Compound	System	Method	Remark	Result
a-Ga2O3	O atom (neighbours Ga at 1.87 Å (which has 4 O), Ga at 1.90 Å (5 O), Ga at 1.96 Å (4 O); 2.37 Å from the defect) at interstitial H (charge -1; as H on metal; nearest metals Ga at 1.7 Å, Ga at 1.9 Å, Ga at 2.8 Å, Ga at 3.2 Å and Ga at 3.3 Å)	LAK on r²SCAN geometries	such values missed their lab check; a learned potential made the glass; usually not the lowest form at this charge	¹⁷O quadrupole coupling C_Q (eQV_zz/h) 4.06 MHz; EFG tensor asymmetry 0.45
amorphous multicomponent oxide with In, Ga and Zn cations in a mole ratio of 2:1:2	O atom (bonded to 3 In and 1 Zn; 2.91 Å from the defect) at interstitial H (charge +1; as a hydroxyl; nearest metals In at 2.6 Å, Zn at 2.7 Å, In at 2.7 Å, Ga at 2.7 Å and In at 3.0 Å)	LAK on r²SCAN geometries	such values missed their lab check; a learned potential made the glass	¹⁷O quadrupole coupling C_Q (eQV_zz/h) 2.00 MHz
amorphous In-Ga-Zn oxide (In:Ga:Zn = 2:3:1)	O atom (bonded to 2 In and 1 Ga; 2.94 Å from the defect) at interstitial H (charge -1; as a hydroxyl; nearest metals Ga at 2.3 Å, Ga at 2.4 Å, In at 2.7 Å, In at 2.8 Å and In at 3.0 Å)	r2SCAN meta-GGA	such values missed their lab check; a learned potential made the glass; metals trap two of the electrons, and in HSE06 such forms are almost never as stable as charge +1; includes a lasting rearrangement of the glass	¹⁷O quadrupole coupling C_Q (eQV_zz/h) -3.23 MHz; EFG tensor asymmetry 0.56
a-InGaO (In:Ga = 2:1)	O atom (bonded to 1 In and 2 Ga; 3.85 Å from the defect) at an O vacancy holding one H (charge -1; as H on metal; the missing O was bonded to 4 In; nearest metals In at 2.1 Å, In at 2.2 Å, In at 2.3 Å, In at 2.4 Å and Ga at 2.7 Å)	HSE06 on r²SCAN geometries	such values missed their lab check; a learned potential made the glass; it may ionize in a larger cell; metals trap two of the electrons, and in HSE06 such forms are almost never as stable as charge +1	¹⁷O quadrupole coupling C_Q (eQV_zz/h) 4.80 MHz
a-GaZnO (Ga:Zn = 1:5)	O atom (bonded to 4 Zn; to 5 Zn without the defect; 3.02 Å from the defect) at interstitial H (charge +1; as a hydroxyl; nearest metals Zn at 2.5 Å, Zn at 2.5 Å, Zn at 2.6 Å, Zn at 2.8 Å and Zn at 2.9 Å)	HSE06 on r²SCAN geometries	such values missed their lab check; a learned potential made the glass; includes a lasting rearrangement of the glass	¹⁷O quadrupole coupling C_Q (eQV_zz/h) -2.67 MHz
a-InGaO (In:Ga = 1:5)	O atom (bonded to 3 Ga; 2.89 Å from the defect) at an O vacancy holding one H (charge +1; as H on metal; the missing O was bonded to 3 Ga; nearest metals Ga at 1.7 Å, Ga at 2.1 Å, Ga at 2.2 Å, Ga at 3.4 Å and Ga at 3.6 Å)	HSE06 on r²SCAN geometries	such values missed their lab check; a learned potential made the glass; the structure isn't a minimum in HSE06	¹⁷O quadrupole coupling C_Q (eQV_zz/h) 6.28 MHz
amorphous In-Ga-Zn oxide (In:Ga:Zn = 5:1:6)	O atom (bonded to 1 In and 3 Zn; 3.10 Å from the defect) at an O vacancy (charge +2; the missing O was bonded to 4 Zn; nearest metals Zn at 2.5 Å, Zn at 2.6 Å, Zn at 2.6 Å, Zn at 2.9 Å and Zn at 3.0 Å)	LAK on r²SCAN geometries	such values missed their lab check; a learned potential made the glass	¹⁷O quadrupole coupling C_Q (eQV_zz/h) -1.19 MHz
amorphous multicomponent oxide with In, Ga and Zn cations in a mole ratio of 1:2:1	O atom (bonded to 1 In, 2 Ga and 1 Zn; 3.56 Å from the defect) at interstitial H (charge +1; as a hydroxyl; nearest metals Ga at 2.4 Å, Ga at 2.5 Å, In at 2.6 Å, Ga at 2.7 Å and In at 3.0 Å)	HSE06 on r²SCAN geometries	such values missed their lab check; a learned potential made the glass	¹⁷O quadrupole coupling C_Q (eQV_zz/h) 1.72 MHz